Simulation summary

α-AlF3(01-12) at its sixfold site, ligand transfer F* + Al(CH3)3 → CH3* + AlF(CH3)2, which hands CH3 to a top Al atom (originally bonded to 6 F; already with 1 CH3 in place of as many F), 1.92 nm² cell / RPBE//r2SCAN+rVV10 (remark: not checked against measurements) / binding energy of the reactant on the surface before reaction (negative if bound) -0.53 eV